With PET-MAD, by classical dynamics, we obtain for monoclinic CoLuO₃ [No. 11] (element: O, temperature: 1200, vacancies: 2) a base-10 logarithm of the oxygen ion conductivity (or its upper limit) at 1200 K with 2% vacancies on the oxygen sublattice from molecular dynamics using a universal machine-learning potential of -0.88 S/cm and an activation energy of oxygen self-diffusion with 2% vacancies on the oxygen sublattice from molecular dynamics with a universal machine-learning interatomic potential of 0.28 eV.